Formula, Method, Remark, Result
Mg migration along the Σ9 (221)[11̄0] symmetrical tilt grain boundary in fcc Al, GGA-PBEsol, the same calculation in r2SCAN missed its lab check, relative stability of substitutional Mg (energy above the lowest-energy Mg state there) 0.00 eV; energy of the Mg_Al–v_Al pair above the most favourable Mg configuration there 0.10 eV; energy penalty for Mg as an interstitial or interstitialcy relative to its most stable state there 0.62 eV
Mg diffusion in bulk fcc Ir, RPBE, the same calculation in r2SCAN missed its lab check, relative stability of substitutional Mg (energy above the lowest-energy Mg state there) 0.00 eV; energy of the Mg_Ir–v_Ir pair above the most favourable Mg configuration there 1.51 eV